crystal & symmetry & case & functional & remark & defect formation energy [eV] \\
\hline
orthorhombic In$_3$GaP$_3$As & Amm2 & neutral Vac$_{P}$ (next to 1 Ga and 3 In), 32-atom host supercell, chemical potentials taken from the elemental phases & r2SCAN+D3(BJ) & - & 2.86 \\
rhombohedral KNa$_2$ScI$_6$ & R3 & neutral Vac$_{I}$ (site 1 of 2), 30-atom host supercell, chemical potentials taken from the elemental phases & DFT (LDA) & doubtful: it includes the strain energy of another functional's geometry & 3.33 \\
orthorhombic Ta$_5$Nb$_7$ & Cmmm & neutral Nb$_{Ta}$ (site 2 of 3), Nb-rich limit, 24-atom supercell & DFT (LDA) & doubtful: it includes the strain energy of another functional's geometry & 0.05 \\
hexagonal TaCrGaC & P$\bar{6}$m2 & neutral Vac$_{Cr}$, 32-atom host supercell, chemical potentials taken from the elemental phases & DFT-PBEsol & - & 1.94 \\
trigonal Mg$_3$Y$_3$Rh$_2$Zn & P31m & neutral Vac$_{Mg}$, 27-atom host supercell, chemical potentials taken from the elemental phases & DFT-HSE06 & doubtful: it includes the strain energy of another functional's geometry & 0.39 \\
LaAuIn5 & P4/mmm & neutral La-on-In antisite (12-fold site), 28-atom cell, from the pure elements & DFT-r2SCAN & doubtful & -0.03 \\
Pb2Cd2SSe3 & P1 & neutral Se vacancy (site 1 of 3), 32-atom cell, from the pure elements & DFT-HSE06 & - & 2.63 \\
HCrO2 & Cc & neutral O interstitial, 32-atom cell, from the pure elements & vdW-DF-C09 & doubtful: it includes the strain energy of another functional's geometry & 2.50 \\
K2NiF6 & Fm-3m & neutral F vacancy, 36-atom cell, from the pure elements & DFT-HSE06 & - & 1.40 \\
La3Se2S & P-3m1 & neutral Se interstitial, 24-atom cell, from the pure elements & DFT-PBEsol & - & 0.58 \\
trigonal CsNa$_2$Bi & P$\bar{3}$m1 & neutral Vac$_{Na}$ (6-fold site), 32-atom host supercell, chemical potentials taken from the elemental phases & DFT-r2SCAN & - & 1.44 \\
CrCoPt2 & P4/mmm & neutral Pt-on-Cr antisite, 32-atom cell, from the pure elements & SevenNet-l3i5 (machine-learned potential) & - & 0.19 \\
Y4SnC2Bi & P-6m2 & neutral Y vacancy (site 2 of 2), 32-atom cell, from the pure elements & DFT-HSE06 & doubtful: it includes the strain energy of another functional's geometry & 5.44 \\
rhombohedral Ti$_4$Co$_7$Ge$_3$Si$_3$ & R3m & neutral Ge$_{Co}$ (6-fold site), 34-atom host supercell, chemical potentials taken from the elemental phases & DFT-HSE06 & doubtful: it includes the strain energy of another functional's geometry & 4.14 \\
In3Al3P2As4 & P3m1 & neutral As-on-In antisite (site 2 of 3), 48-atom cell, from the pure elements & DFT-PBEsol & - & 1.52 \\
trigonal Al$_6$N$_5$P & P31m & neutral N$_{Al}$ (site 2 of 3), 36-atom host supercell, chemical potentials taken from the elemental phases & WC & doubtful: it includes the strain energy of another functional's geometry & 9.58 \\